First-principles data

magnesium cadmium zinc sulfide MgCdZn4S6 in R3m
functional: r2SCAN+D3(BJ)
calculated widest gap near the Fermi level: 2.243 eV
calculated gap between filled and empty levels: 2.243 eV

ytterbium magnesium silicide YbMgSi in Pnma
functional: DFT-PBEsol
density of states within about 0.4 eV of the Fermi level: 4.786 states/eV per atom

strontium platinum tin arsenide SrPt2SnAs in P21/m, (010) face, film 6.7 angstroms in thickness
functional: DFT-r2SCAN
density of states within about 0.2 eV of the Fermi level: 0.558 states/eV per atom

Cu3Au-type Pt3Sn, Mo replacing Sn (MoSn), 1-in-8 replacement
functional: PET-OMat-S (machine-learned potential)
substitution energy: 0.89 eV

calcium lanthanum titanium oxide Ca3LaTi4O12 in Pm, S replacing O (SO) (site 4 of 8), 1-in-24 replacement
functional: DFT-PBEsol
density of states within about 0.4 eV of the Fermi level: 0.231 states/eV per atom

rock-salt gallium nitride in Fm-3m, (110) face, film 4.5 angstroms in thickness
functional: HSE12
calculated band gap: 0.00 eV
experimental value: bulk GaN (hexagonal (C6v)): band gap 3.5 eV (single crystal, direct)

Sn3GeSSe7 in P3m1, Bi substituting for Se (site 6 of 7), 1 in 21
functional: HSE06+D3(BJ)
remark: doubtful: it includes the strain energy of another functional's geometry
substitution energy: 1.76 eV

barium strontium palladium phosphide BaSrPd2P2 in P-3m1
functional: DFT-PBEsol
volume: 22.5 Å³ per atom

SnGe4S4Te in Cm
functional: DFT (LDA)
remark: doubtful: this method may have relaxed the cell to another structure than the given one
calculated gap between filled and empty levels: 0.017 eV

Sc-Zr-Cu compound Sc4ZrCu5 in P4/mmm, (101) face, film 12.6 angstroms in thickness
functional: HISS
work function: 3.55 eV

LuPo in Fm-3m, La substituting for Lu, 1 in 16
functional: DFT-r2SCAN
substitution energy: -1.34 eV

platinum niobium telluride PtNb2Te6 in C2/m
functional: BEEF-vdW
density of states within about 0.2 eV of the Fermi level: 0.279 states/eV per atom